Computed values

Compound	Space group	Theory	Result
tetragonal V2MnCo	P4/mmm	DFT (r2SCAN)	E_f -0.14 eV per atom
monoclinic ZnGaVO4	C2/m	r2SCAN+U	nearest-neighbour Zn–O distance 1.97 Å; nearest-neighbour Ga–O distance 1.98 Å; nearest-neighbour V–O distance 2.00 Å
rhombohedral Sc4Ni2Cu	R-3m	DFT (r2SCAN)	stiffness coefficient c11 120 GPa; stiffness coefficient c12 83.5 GPa; stiffness coefficient c13 68.2 GPa; stiffness coefficient c33 122 GPa; stiffness coefficient c44 46.6 GPa; stiffness coefficient c14 7.8 GPa
monoclinic Cu3GeSeS3	Cm	DFT (r2SCAN)	imaginary part of the interband dielectric function at 0.5 eV 20; imaginary part of the interband dielectric function at 0.75 eV 5.6; imaginary part of the interband dielectric function at 1 eV 2.8; imaginary part of the interband dielectric function at 1.25 eV 1.3; imaginary part of the interband dielectric function at 1.5 eV 0.92; imaginary part of the interband dielectric function at 2 eV 3.3